DFT results

Calculations on Mg3Au (0001) in P6_3/mmc, #194 (17.0 Å thick film) with r2SCAN+rVV10 (remark: doubtful: it includes the strain energy of another functional's geometry) yield an E_surf of 1.08 J/m2. Calculations on the (010) surface of Ga2AlAs3 in Imm2 (6.1 Å film) with BLYP+D3(BJ) (remark: doubtful: it includes the strain energy of another functional's geometry) yield an E_surf of 0.97 J/m2. With MACE-MPA-0+D3(BJ) (machine-learned potential), we obtain for thortveitite-type magnesium diarsenate (110) (10.3 Å thick film) (remark: doubtful: the cells may differ in a second way, such as a distortion that only some of them made, so their differences needn't come from the stated change) an E_surf of 0.68 J/m2. Calculations on CuAgBr2 (11-20) in R3m, #160 (4.1 Å thick film) with PBE+D3(BJ) (remark: doubtful: it includes the strain energy of another functional's geometry) yield an E_surf of 0.22 J/m2. With MACE-MPA-0 (machine-learned potential), we obtain for the (10-10) face of hafnium monosilicide (HfSi) in P6_3/mmc, #194 (9.6 Å thick film) an E_surf of 1.38 J/m2. Calculations on Cd3SeTe2 (11-20) in P3m1, #156 (6.9 Å thick film) with revPBE+D3 (remark: doubtful: it includes the strain energy of another functional's geometry) yield an E_surf of 0.43 J/m2. With PBEsol, we obtain for L12 AlFe3 (111) (10.4 Å thick film) an E_surf of 2.37 J/m2. With PBE, we obtain for tetragonal lithium indate (001) (7.1 Å thick film) an E_surf of 0.76 J/m2. Calculations on epsilon-FeSi-type nickel monosilicide (001) (4.5 Å thick film) with PBEsol yield an E_surf of 1.19 J/m2. Calculations on the (11-20) surface of NiCu3 in R-3m (7.5 Å film) with PBEsol yield an E_surf of 2.14 J/m2. With MACE-MPA-0 (machine-learned potential), we obtain for CuAl2-type Zr2Ni (101) (6.1 Å thick film) an E_surf of 1.71 J/m2. Calculations on GaB2N3 (100) in Imm2, #44 (5.4 Å thick film) with PET-OMat-S (machine-learned potential) yield an E_surf of 1.45 J/m2. With LDA, we obtain for TiIrO4 (100) in Cmmm, #65 (12.7 Å thick film) an E_surf of 1.70 J/m2. With AM05, we obtain for the (001) surface of AgAsO2 in C2 (18.9 Å film) an E_surf of 0.32 J/m2. Calculations on the (111) face of iridium (Ir) (8.9 Å thick film) with MEAM (force field) yield an E_surf of 2.84 J/m2. Calculations on the (110) face of wolfram (W) (4.5 Å thick film) with spline MEAM (force field) yield an E_surf of 2.82 J/m2. Experimentally, W (Im-3m) has a mean surface energy of 2.8 J/m² (crystal-vapor). With r2SCAN, we obtain for the (110) surface of Nb2Cr2CN in P4mm (8.6 Å film) an E_surf of 2.01 J/m2. With PBE, we obtain for the (001) face of cobalt monoboride (CoB) in Pnma, #62 (5.8 Å thick film) (remark: doubtful: it includes the strain energy of another functional's geometry) an E_surf of 3.21 J/m2. Calculations on Fe2PtNi (110) in Pmmm, #47 (6.4 Å thick film) with PBE yield an E_surf of 1.86 J/m2. With r2SCAN, we obtain for the (001) face of karrooite (magnesium dititanate) in Cmcm, #63 (15.0 Å thick film) an E_surf of 1.41 J/m2. Calculations on the (11-20) surface of CdScInO4 in R3m (7.0 Å film) with PBE yield an E_surf of 0.89 J/m2. With rev-vdW-DF2, we obtain for ordered Zr0.5Ti0.5Si (100) in Pmn2_1, #31 (7.4 Å thick film) (remark: doubtful: it includes the strain energy of another functional's geometry) an E_surf of 2.09 J/m2. With PBE, we obtain for omega-phase titanium (10-10) (6.6 Å thick film) an E_surf of 2.48 J/m2. In the lab, Ti (P63/mmc) shows a mean surface energy of 1.7 J/m². Calculations on CdMnS2 (11-20) in R3m, #160 (4.1 Å thick film) with PBE (remark: not the ground state) yield an E_surf of 0.33 J/m2. With r2SCAN, we obtain for the (11-20) surface of MgHg2STe2 in P3m1 (6.7 Å film) an E_surf of 0.23 J/m2. With MACE-MPA-0+D3(BJ) (machine-learned potential), we obtain for Al3PAsSb (010) in Cm, #8 (8.2 Å thick film) an E_surf of 0.84 J/m2. Calculations on ordered Cd0.5Zn0.5Se (11-20) in R3m, #160 (16.8 Å thick film) with RPBE (remark: doubtful: it includes the strain energy of another functional's geometry) yield an E_surf of 0.15 J/m2. With PET-OMat-S (machine-learned potential), we obtain for ordered ZnS0.6Se0.4 (11-20) in R3m, #160 (3.9 Å thick film) an E_surf of 0.25 J/m2. Calculations on NaLiY2Se4 (010) in C2/m, #12 (6.1 Å thick film) with MACE-MPA-0 (machine-learned potential) yield an E_surf of 0.78 J/m2. Calculations on Ti2GaAs3 (11-20) in P-6m2, #187 (3.6 Å thick film) with PET-OMAD-S (machine-learned potential) yield an E_surf of 0.83 J/m2. With PBE, we obtain for the (100) surface of CoFe in C2/m (8.5 Å film) an E_surf of 2.51 J/m2. Calculations on the (110) surface of AuGa2 in Fm-3m (11.0 Å film) with PBE yield an E_surf of 0.67 J/m2.